Calculated properties

Al4 Mo1 Ni2 Ru2 (P3m1, no. 156) (in the MoRu₂Pt₂Al₄ lattice) was studied in r2SCAN meta-GGA, where its average nearest-neighbour interatomic distance equals 2.477 Å and its mean bond length between the Ni site and its 8 nearest neighbours equals 2.531 Å. Within PET-OMAD-S (machine-learned potential), Ge1 Pt1 Si1 Ti1 (Pmc2₁, no. 26) ((001) in-plane biaxial strain of +1.5%) (remark: doubtful: it relaxed to a cell whose proportions differ from the given one's by over 8%) is found to have a total energy per atom referenced to zero strain of 3.847 meV per atom and a half-trace of the in-plane stress tensor (compression negative) of 2.590 GPa. Ge1 O4 Si1 (Cmmm, no. 65) (in the TiGeO₄ lattice) was studied in DFT (PBE) (remark: doubtful), where its static ε_r equals 84.2. In2 La1 N3 (P3̄m1, no. 164) (ordered P3̄m1 structure with 17% unlike-atom pairs) was studied in HSE06@PBE, where its calculated E_g equals 0.94 eV.